Simulation summary

* 3C-carborundum, C_Si–V_Si center, 3C polytype, charge -1, spin 3/2, about Cs symmetry, nucleus: C with 3 Si at 1.83 Å, 3.62 Å from the atom with the most spin: r2SCAN on HSE06 geometries net spin on the atom (in its Voronoi cell) 0.560 electrons
* monoclinic hafnium(IV) oxide, Ba_Hf–W_Hf center, charge -2, spin 1, about C1 symmetry, nucleus: W with 7 O at 1.94 to 2.27 Å, part of the defect and with the most spin: PBEsol on HSE06 geometries net spin on the atom (in its Voronoi cell) 1.317 electrons
* A-type lanthanum sesquioxide, Fe_La, charge +3, spin 2, about C1 symmetry, nucleus: La with 7 O at 2.31 to 2.71 Å, 6.01 Å from the atom with the most spin: r2SCAN on HSE06 geometries (remark: this charge is never the stable one; a lower, rearranged state exists) net spin on the atom (in its Voronoi cell) 0.015 electrons